## InSiO2(AsO4) (C2), (310) surface
DFT (r2SCAN) results
remark: may be polar
E_surf: 1.20 J m⁻²

## Hf2N2Te (P63/mmc), (0001) surface
DFT (r2SCAN) results
E_surf: 0.65 J m⁻²

## Cu1 I1 (P-3m1), (01-12) surface
r2SCAN+D4 results
E_surf: 0.19 J m⁻²

## Hf1 Si1 Ta1 (Pnma), (101) surface
DFT (r2SCAN) results
E_surf: 2.41 J m⁻²

## Ag1 In2 Sc5 (Cmmm), (100) surface
DFT (r2SCAN) results
E_surf: 1.16 J m⁻²

## orthorhombic CaBi2Ta2O9, (511) surface
DFT (r2SCAN) results
E_surf: 1.08 J m⁻²

## BeGeP2 (I-42d), (211) surface
DFT (r2SCAN) results
E_surf: 1.22 J m⁻²

## Ca1 H1 K3 O8 P2 (C2/m), (11-1) surface
DFT (r2SCAN) results
E_surf: 0.54 J m⁻²

## Na1 Rb2 (P63/mmc), (10-13) surface
r2SCAN+rVV10 results
E_surf: 0.12 J m⁻²

## kappa-phase Zr9Mo4O3, (11-20) surface
DFT (r2SCAN) results
E_surf: 2.01 J m⁻²

## Al2 Mg5 Te8 (I-4m2), (110) surface
r2SCAN+rVV10 results
E_surf: 0.50 J m⁻²

## C1 Hf3 O1 (R3m), (0001) surface
DFT (r2SCAN) results
E_surf: 1.47 J m⁻²

## Ca3Cu2Al2O5S2 (I4/mmm), (001) surface
DFT (r2SCAN) results
E_surf: 1.05 J m⁻²

## Al2 Cd1 Cs1 Ga3 Se9 Te3 Zn3 (P1), (010) surface
r2SCAN+rVV10 results
E_surf: 0.49 J m⁻²

## Hf2 N4 Zr1 (I-42d), (001) surface
DFT (r2SCAN) results
remark: may be polar
E_surf: 2.11 J m⁻²

## Al10 Ga1 K1 S24 Zn8 (P1), (110) surface
DFT (r2SCAN) results
remark: may be polar
E_surf: 0.57 J m⁻²

## Co1 La1 Ni1 Si2 W1 (P3m1), (10-13) surface, spin polarisation off
DFT (PBEsol) results
E_surf: 1.99 J m⁻²

## Al6 Ni5 (Immm), (123) surface, spin polarisation off
DFT (r2SCAN) results
E_surf: 1.73 J m⁻²

## Ir2 Na2 O7 (I41md), (112) surface
DFT (r2SCAN) results
E_surf: 0.97 J m⁻²

## Ca1 Nb2 O4 (Cmcm), (110) surface
DFT (r2SCAN) results
E_surf: 0.92 J m⁻²

## InAl2P3 (Cmc21), (110) surface
DFT (r2SCAN) results
E_surf: 0.82 J m⁻²

## Cd20 Pd1 Se21 (C2/m), (20-1) surface
DFT (r2SCAN) results
E_surf: 0.37 J m⁻²

## Cu1 Hf4 Li7 O12 (P2), (10-1) surface
DFT (r2SCAN) results
E_surf: 1.01 J m⁻²

## Cs6 Ga12 Ge13 Sb5 Si4 (F-43m), (100) surface
r2SCAN+rVV10 results
remark: perhaps lowered by a distortion
E_surf: 0.65 J m⁻²